Computed values

Formula  Space group  Case  Functional  Result  observed
Fe2Sb  P4/nmm  -  DFT-PBE  density 8.068 g/cm³; mean distance to the nearest neighbour 2.548 Å; lattice constant a 3.988 Å; lattice constant c 6.041 Å; mean distance from the Sb site to its 9 nearest neighbours 2.774 Å  -
AlRu2Nb  P4/mmm  -  DFT-PBE  density 9.022 g/cm³; mean distance to the nearest neighbour 2.670 Å; lattice constant a 3.116 Å; lattice constant c 6.103 Å; mean distance from the Nb site to its 8 nearest neighbours 2.700 Å  -
La3AlO6  Amm2  -  DFT-PBE  density 6.005 g/cm³; mean distance to the nearest neighbour 2.128 Å; lattice constant a 3.872 Å; lattice constant b 9.648 Å; lattice constant c 7.991 Å; mean distance from the Al site to its 4 nearest neighbours 1.919 Å  -
Fe6GaBi  P-6m2  spins alternating (0001) planes  DFT-PBEsol  density 10.01 g/cm³; mean distance to the nearest neighbour 2.497 Å  -
CoRh  P3m1  ordering with P3m1 symmetry, 12% of pairs unlike  DFT-PBEsol  density 11.05 g/cm³; mean distance to the nearest neighbour 2.502 Å; lattice constant a 2.606 Å; lattice constant c 16.54 Å  -
PbMgO2  P4mm  -  rev-vdW-DF2  density 6.087 g/cm³; mean distance to the nearest neighbour 2.146 Å; lattice constant a 3.996 Å; lattice constant c 13.50 Å; mean distance from the Pb site to its 4 nearest neighbours 2.336 Å  -
PbGeSSe  P4/mmm  -  DFT-PBE  density 6.370 g/cm³; mean distance to the nearest neighbour 2.911 Å; lattice constant a 4.183 Å; lattice constant c 5.822 Å; mean distance from the Ge site to its 6 nearest neighbours 2.942 Å  -
2H-silicon carbide  -  input structure: wurtzite (B4)  DFT-r2SCAN  density 3.223 g/cm³; mean distance to the nearest neighbour 1.882 Å; lattice constant a 3.074 Å; lattice constant c 5.047 Å; shortest distance from Si to another atom 1.882 Å  density = 3.2 g/cm³ (2H wurtzite, single crystal, X-ray density, X-ray diffraction), a = 3.079, c = 5.053 Å (2H wurtzite, single crystal, X-ray diffraction)
NbFeS4  Cmmm  -  DFT-PBE  density 4.237 g/cm³; mean distance to the nearest neighbour 2.297 Å; lattice constant a 7.883 Å; lattice constant b 8.118 Å; lattice constant c 3.392 Å; mean distance from the Nb site to its 6 nearest neighbours 2.445 Å  -
Al4NiCo  R-3m  -  DFT-PBE  density 4.107 g/cm³; mean distance to the nearest neighbour 2.443 Å; lattice constant a 4.005 Å; lattice constant c 19.69 Å; mean distance from the Ni site to its 8 nearest neighbours 2.469 Å  -
MoAs (molybdenum monoarsenide)  P63/mmc  -  DFT-r2SCAN  density 8.755 g/cm³; mean distance to the nearest neighbour 2.555 Å; lattice constant a 3.346 Å; lattice constant c 6.686 Å; mean distance from the As site to its 6 nearest neighbours 2.555 Å  -
CoPt2Fe  Pmmm  -  DFT-PBEsol  density 15.90 g/cm³; mean distance to the nearest neighbour 2.637 Å; lattice constant a 2.672 Å; lattice constant b 3.685 Å; lattice constant c 5.357 Å; mean distance from the Co site to its 12 nearest neighbours 2.648 Å  -